Formula, Case, Functional, Remark, Static κ along the a axis, Static permittivity ε_b, Static ε_r along c
periodic (110) heterostructure of alternating B1-phase MgO and ZnO layers, "1 and 1 cation planes alternating, σ = 0, space group P4/mmm, pseudocubic a ≤ b, monodomain, T = 0 K, strain held fixed", r2SCAN+rVV10 with its own Born charges and ε∞, "not checked against measurements; r2SCAN+rVV10 misses the rise in permittivity seen in real (Be,Mg)O films", 14.4, 14.4, 14.0